Computed values

crystal & space group & case & functional & remark & result & experimental value \\
\hline
Co3Cu2 & Immm & (001) surface, 19.0 Å film & r²SCAN & - & net spin moment 1.09 μB/atom & - \\
ScNi6C2S2 & Pm & - & DFT-LDA & - & calculated VBM–CBM gap 0.00 eV & - \\
AlN (aluminum nitride) & - & (001)-cut slab, ca. 10 Å thick & PBE0@PBE & - & calculated VBM–CBM gap 5.11 eV & - \\
ScAlN₂ & No. 8 & (010) slab, 15.4-Å-thick slab & GGA-PBEsol & - & calculated VBM–CBM gap 1.86 eV & - \\
ThTc2Si2 & I4/mmm & under +1.6% of biaxial strain in the (001) plane (on the ordered crystal's own axes) & GGA-PBEsol & - & density of states within about 0.4 eV of the Fermi energy 0.859 states/eV per atom & - \\
zinc-blende aluminum phosphide & No. 216 & (110) slab, 7.7-Å-thick slab & r²SCAN & - & calculated lowest direct bandgap 2.126 eV & bulk AlP (cubic, F-43m): smallest direct gap = 3.6 eV (4.2 K, at Γ point) \\
Zr₃SnC₄ & No. 215 & - & WC & doubtful: it includes the strain energy of another functional's geometry & ΔE_mix vs. F4̄3m ZrC and F4̄3m SnC 80.2 meV per atom & - \\
AgCuCl₂ & No. 156 & - & GGA-PBEsol & - & cell volume per atom 21.2 A^3/atom & - \\
ScSbSeTe2 & R3m & sheet, 1 layer & HSE03 & doubtful & VBM depth below vacuum 5.34 eV & - \\
SrAl4 & I4/mmm & Y substituting for Sr, 1 in 5 & AM05 & doubtful: it includes the strain energy of another functional's geometry & ΔE_sub 0.23 eV & - \\
beta-tin Si & I41/amd & (001) surface, 5.3 Å film & SCC-DFTB (tight binding) & - & density of states within about 0.4 eV of the Fermi energy 0.528 states/eV per atom & - \\
MnZnCl4 & - & sheet & GGA-PBE & - & electron affinity (EA) 4.48 eV & - \\